Calculated properties

* a-InGaZnO4 at a low density of 5.24 g/cm³, O atom (bonded to 1 In and 3 Zn; 3.60 Å from the defect) at an O vacancy (charge +2; the missing O was bonded to 2 In and 2 Zn; nearest metals Zn at 2.3 Å, Zn at 3.1 Å, In at 3.1 Å and In at 3.2 Å): HSE06 on r²SCAN geometries (remark: such values missed their lab check; a learned potential made the glass) ¹⁷O NMR quadrupolar coupling parameter C_Q -4.95 MHz